NaSrP (P-62m, hexagonal); HSE06; calculated Eg: 2.0 eV
zincblende InP; r2SCAN; magnetization M: 0.0 μB per atom